DFT results

* Ag2Cu in P4/mmm: HSE06 mean density of states in a window of roughly ±0.4 eV centred on E_F 0.227 states/eV per atom
* CdHgZnSe₃ in #8, (010) face, 8.4-Å-thick slab: GGA-PBEsol theoretical E_g 1.14 eV
* WSTe, neutral S-on-W antisite (6-fold site) in a sheet, 36-atom cell, from the pure elements: MACE-MPA-0 (machine-learned potential) formation energy E_f 2.80 eV
* Ga₂SiSe in #122: GGA-PBEsol average volume per atom 23.3 A^3/atom
* NbSn₃S₈ in #12: rVV10 (remark: without LO-TO splitting) highest phonon wavenumber at q = 0 (without LO–TO splitting) 311 cm^-1
* Bi₃Te₂Se₂ in #12: r²SCAN mean density of states in a window of roughly ±0.4 eV centred on E_F 0.362 states/eV per atom, shear modulus (VRH average) 9.60 GPa, Young's modulus (Voigt–Reuss–Hill average) 25.85 GPa, Poisson's ratio (Voigt–Reuss–Hill average) 0.347
* GaAl₂As₂Sb in #44: GGA-PBEsol average volume per atom 24.8 A^3/atom
* Ta₁₃W₃ in #38, neutral vacancy on the W sublattice (next to 7 Ta and 1 W), supercell of 32 atoms: r²SCAN mean density of states in a window of roughly ±0.4 eV centred on E_F 1.085 states/eV per atom